Calculated properties

According to r2SCAN+rVV10, a W atom (in C6O6W; bonded to 6 C) of reacted W(CO)6 (turned into C6H2NO6W (with NH2 from the slab, on Si)) on (0001) face of beta-Si3N4 bearing 6.0 NH2 and 6.0 NH species per square nanometre (surface concentration Γ = 0.67 nm⁻²) (remark: other products may be lower) has a W-C bond length (min) of 2.02 Å, a longest W–C bond length of 2.23 Å and a perpendicular height above the outermost heavy atom of the adsorbate-free substrate of 2.9 Å.

At the r2SCAN+rVV10 level, a W atom (in C5O5W; bonded to 5 C, and to 3 Ru of the surface) of reacted W(CO)6 (split into C5O5W (on Ru) and CO (on Ru)) on (2×2)-O/Ru(0001) (0.25 ML, hcp hollow) (surface concentration Γ = 0.99 nm⁻²) (remark: other products may be lower) shows a W-C bond length (min) of 2.00 Å, a longest W–C bond length of 2.07 Å, a shortest adsorbate–surface W–Ru distance of 2.74 Å, a longest W–Ru bond length to the surface of 2.84 Å and a perpendicular height above the outermost heavy atom of the adsorbate-free substrate of 1.3 Å.

At the r2SCAN+rVV10 level, a W atom (in C4O4W; bonded to 4 C and O, and to 2 Mo of the surface) of the adsorbed product of the step W(CO)5* → W(CO)4* + CO* (earlier: W(CO)6 dissociates at its bond to CO) on uncovered (110) face of molybdenum (surface concentration Γ = 0.89 nm⁻²) (remark: the product may have lower forms) shows a W-C bond length (min) of 2.04 Å, a longest W–C bond length of 2.34 Å, a W-O bond distance of 2.05 Å, a shortest adsorbate–surface W–Mo distance of 2.63 Å, a longest W–Mo bond length to the surface of 2.77 Å and a perpendicular height above the outermost heavy atom of the adsorbate-free substrate of 2.1 Å.